First-principles data

1. unsupported (100) nanosheet comprising 6 cationic layers of m-Hf₀.₅Zr₀.₅O₂ (P21/c), Hf and Zr in alternate planes, with 4 H2O taken up on each face per 27 Å² cell: one-shot HSE06 on r2SCAN+rVV10 orbitals and geometries (remark: not checked against measurements; some molecules are loosely bound and turn easily; sensitive to the arrangement of H; the k-mesh can miss a band edge) electron affinity (E_vac − bulk EC), higher-E_vac face 3.05 eV, Eea relative to the bulk conduction-band edge (face with the lower vacuum energy) 2.96 eV
2. isolated slab with 5 metal-atom layers built from bulk antipolar Pbca ZrO₂ in the (100) orientation, indexed on a 10.1 × 5.3 × 5.1 Å cell, bare: HSE06 on r2SCAN+rVV10 geometries (remark: not checked against measurements; it may have no barrier to the lower form; only metastable; the k-mesh can miss a band edge) electron affinity (E_vac − bulk EC), higher-E_vac face 3.04 eV, Eea relative to the bulk conduction-band edge (face with the lower vacuum energy) 2.94 eV
3. unsupported (110) nanosheet comprising 8 cationic layers of m-HfO₂ (P21/c), with 3 H2O taken up on each face per 38 Å² cell: r2SCAN+rVV10 (remark: not checked against measurements; sensitive to the arrangement of H; the k-mesh can miss a band edge) bulk-referenced electron affinity (average of the two surfaces) 1.57 eV
4. substrate-free SnO₂ film (tetragonal rutile, P42/mnm) with (101) orientation and 10 layers of cations, bare: one-shot HSE06 on r2SCAN+rVV10 orbitals and geometries (remark: not checked against measurements; a one-shot gap may be too wide; the k-mesh can miss a band edge) bulk-referenced electron affinity (average of the two surfaces) 5.80 eV
5. a free-standing (001) film of 6 cation layers cut from anatase (I41/amd) TiO2, 2×2 cell, with 1 × (O replaced by 2 Cl) on each face per 57 Å² cell: one-shot HSE06 on r2SCAN+rVV10 orbitals and geometries (remark: not checked against measurements; one-shot gaps come out too wide in this compound; the k-mesh can miss a band edge) electron affinity χ (two-surface average) 5.11 eV, calculated band-gap energy (counting any surface states) 3.04 eV